Within r2SCAN+rVV10, monoclinic YTaO4(11-1)/monoclinic TaON(111) is found to have a work of separation of 2.35 J/m², a shortest distance across of 1.99 Å and an interface dipole of -0.424 eV.
trigonal Ti3O(0001)/rhombohedral InSe(0001) was studied in r2SCAN+rVV10 (remark: this method failed a lab check: work of separation), where its work of separation equals 2.39 J/m².
I41/amd Sn(100) on P4/mbm Mo3B2(100) was studied in r2SCAN+rVV10, where its work of separation equals 3.38 J/m², its shortest distance across equals 2.70 Å and its contact potential equals 0.310 eV.
orthorhombic V2MoO8(010)/TiO2(112) [I41/amd] was studied in r2SCAN+rVV10, where its work of separation equals 1.13 J/m², its shortest distance across equals 1.79 Å and its interface dipole equals 0.997 eV.